Q: What does r2SCAN+U give for the CrCaF6(0001) surface in R-3, rhombohedral (a half layer of Ca termination above 3 F)?
A: The local moment on the chromium atoms nearest the surface is 1.56 Bohr magnetons.